Within r²SCAN, ordered Zr₀.₇₅Ti₀.₂₅Mn₂ (space group P3m1) is found to have a principal EFG component Vzz at the Ti site of -0.82 ×10²¹ V/m², an asymmetry parameter of the electric field gradient at Ti of 0.99, a Ti quadrupolar coupling constant CQ (absolute value) of 4.92 MHz and a highest ν_NQR(Ti) of 0.944 MHz.
Ba8MgIn2 (space group C2/m) was studied in r²SCAN, where its formation energy per atom equals -0.3 eV per atom.
Ti7Bi2 (space group P-62m) was studied in r²SCAN, where its logarithmic volume derivative of the magnetic moment equals 7.51 and its bulk modulus equals 89.8 GPa.
Within r²SCAN, HfPdPtAl (space group F4̄3m) is found to have a wavelength of the reflectance dip of 400 nm and a reflectivity at the dip wavelength of 27 %.
Ti2CrNi9 (space group P4/mmm) was studied in r²SCAN, where its average interband contribution to Im(ε) in the 800–2500 nm range equals 41.
Within r2SCAN+U shifted to the HSE06 gap, Fe₃Te₃O₉(TeO₃) (space group P2₁/c) is found to have a calculated absorption onset energy minus bandgap of 0.90 eV, a direct absorption edge (α = 10 μm⁻¹) of 3.27 eV, a direct optical absorption coefficient α at λ = 589 nm of 0.52 per μm and a η_max of an ideal 0.5 μm thick solar cell (direct transitions only) of 9.4 %.
SrYGa (space group Pnma) was studied in r2SCAN+SOC, where its band gap Eg including spin-orbit coupling (r2SCAN) equals 0.14 eV.
Within r²SCAN, neodymium monosulfide (NdS) (space group Fm3̄m) is found to have a formation energy per atom of -2.3 eV per atom. Measurements on it find a formation enthalpy of -108 kcal/mol (298 K).